Calculated properties

Pd4RhCa5(101) surface (No. 123), 10.3 Å film / r2SCAN+rVV10 / surface energy 1.2 J m⁻²
AlAu2Zr(110) surface (No. 225), 4.6 Å film / optPBE-vdW (remark: doubtful: it includes the strain energy of another functional's geometry) / surface energy 1.2 J m⁻²
Ni2PdCo(110) surface (No. 123), 3.6 Å film / HSE12s (remark: doubtful: it includes the strain energy of another functional's geometry) / surface energy 1.1 J m⁻²
Al4NiIrRu4(110) surface (No. 99), 8.3 Å film / MS-PBEl (remark: doubtful: it includes the strain energy of another functional's geometry) / surface energy 2.4 J m⁻²
Ag3Al (P-6m2), (11-20) surface, 8.7 Å film / r2SCAN / surface energy 1.1 J m⁻²
Hg3Zn2Se2Te3 (Cm), (010) surface, 4.3 Å film / PBEsol / surface energy 0.2 J m⁻²
orthorhombic lanthanum yttrium oxide(100) surface, 9.1 Å film / r2SCAN / surface energy 1.1 J m⁻²
AgZnVO4 (I-4), (100) surface, 7.6 Å film / PET-OMat-S (machine-learned potential) / surface energy 0.4 J m⁻²
Ba2GaSe (Cmcm), (001) surface, 9.0 Å film / SG4 (remark: doubtful: it includes the strain energy of another functional's geometry) / surface energy 0.6 J m⁻²
Ru5Ni3 (P3m1), (11-20) surface, 4.0 Å film / SevenNet-l3i5 (machine-learned potential) / surface energy 2.3 J m⁻²
Al5Ag4(100) surface (No. 139), 4.3 Å film / PBEsol / surface energy 1.1 J m⁻²
W4Ti3(0001) surface (No. 166), 6.3 Å film / LDA (remark: doubtful: it includes the strain energy of another functional's geometry) / surface energy 3.5 J m⁻²
RuFrF6(11-20) surface (No. 166), 4.1 Å film / HISS (remark: doubtful: it includes the strain energy of another functional's geometry) / surface energy 0.1 J m⁻²
Ag8Rh(001) surface (No. 139), 4.1 Å film / PBEsol / surface energy 1.3 J m⁻²
Sc6Sb3AsSe2(010) surface (No. 12), 11.8 Å film / r2SCAN+D3(BJ) / surface energy 1.2 J m⁻²
Al2In2AsSb3(010) surface (No. 1), 4.4 Å film / HSE06 / surface energy 0.4 J m⁻²